DFT results

* Ag2InGaS4 [I-4]: DFT-HSE06 calculated least direct gap 1.86 eV
* Sr2Sn3O8 [P63mc]: DFT-r2SCAN calculated least direct gap 2.66 eV